DFT results

Pt12Gd2B5 (Cm, no. 8) by DFT-r2SCAN (remark: the magnetic order is undecided) → net spin moment 0.0 μ_B/atom
CaGa4 (C2/m) by DFT-r2SCAN → net spin moment 0.0 μ_B/atom
D0a Cu3Ti by DFT-PBE → net spin moment 0.0 μ_B/atom
FeLuO3 (Pnma, no. 62) by r²SCAN+rVV10 → net spin moment 0.0 μ_B/atom; vs lab value: saturation moment per atom = 0.0108 μB (orthoferrite, in a saturating field, weak ferromagnetic moment of canted antiferromagnet)
In3Ho (Pm-3m, no. 221) by DFT-PBE (remark: 4f moments left out) → net spin moment 0.0 μ_B/atom
Pt5ThSi (R-3m, no. 166) by DFT-r2SCAN → net spin moment 0.0 μ_B/atom
TlHg2Ca (Fm-3m, no. 225) by DFT-r2SCAN → net spin moment 0.0 μ_B/atom
VRbCl3 (P63/mmc, no. 194) by DFT-PBE → net spin moment 0.0 μ_B/atom
Cu2KS2 (I4/mmm, no. 139) by r²SCAN+rVV10 → net spin moment 0.0 μ_B/atom
CrLi2F6 (P42/mnm, no. 136) by DFT-r2SCAN → net spin moment 0.2 μ_B/atom
calcium dibromide (CaBr2) (P-3m1, no. 164) by r²SCAN+rVV10 → net spin moment 0.0 μ_B/atom
BiSrLi (F-43m, no. 216) by DFT-r2SCAN → net spin moment 0.0 μ_B/atom
Fe4MgAs2 (P42/mnm, no. 136) by DFT-r2SCAN → net spin moment 1.6 μ_B/atom
Lu2CuSe3Cl (P3m1) by r²SCAN+rVV10 → net spin moment 0.0 μ_B/atom
Bi2NiMnO6 (I4/m) by DFT-PBE → net spin moment 0.5 μ_B/atom; vs lab value: Bi2NiMnO6 (C2): saturation moment per atom = 0.4 μB (bulk)
AlCu4K4F15 (P4/m, no. 83) by DFT-r2SCAN → net spin moment 0.0 μ_B/atom
Pb3TlMg3Tm (P63/mmc, no. 194) by DFT-r2SCAN (remark: 4f moments left out) → net spin moment 0.0 μ_B/atom
CuAgO2 (C2/m, no. 12) by r²SCAN+rVV10 → net spin moment 0.0 μ_B/atom
diantimony tritelluride (Sb2Te3) (I-43d, no. 220) by r²SCAN+rVV10 → net spin moment 0.0 μ_B/atom
BaSi3P2Se4 (C2, no. 5) by DFT-r2SCAN → net spin moment 0.0 μ_B/atom
MgSc (P-6m2, no. 187) by DFT-PBE → net spin moment 0.0 μ_B/atom
V2Ag3F14 (C2/m, no. 12) by r²SCAN+U (remark: the magnetic order is undecided) → net spin moment 0.1 μ_B/atom
NaCr2O5 (C2/c) by r²SCAN+U → net spin moment 0.4 μ_B/atom
BiSbS2Cl2 (Pmc21) by DFT-r2SCAN → net spin moment 0.0 μ_B/atom
ScCo3C2 (P6/mmm) by DFT-r2SCAN → net spin moment 0.0 μ_B/atom
CdBiTlTe3 (P-3m1, no. 164) by r²SCAN+rVV10 → net spin moment 0.0 μ_B/atom
ThLi2N2 (P-3m1, no. 164) by HSE06+D3 → net spin moment 0.0 μ_B/atom
Na3CuFe2O6 (R-3m) by r²SCAN+U (remark: the magnetic order is undecided) → net spin moment 0.0 μ_B/atom
KMnH3 (Cmcm) by DFT-r2SCAN → net spin moment 0.0 μ_B/atom
GaZnSc2 (Fm-3m, no. 225) by DFT-r2SCAN → net spin moment 0.0 μ_B/atom
LaMn4As12 (Im-3) by DFT-r2SCAN → net spin moment 0.0 μ_B/atom
Hg5O4Cl2 (C2/m, no. 12) by r²SCAN+D4 → net spin moment 0.0 μ_B/atom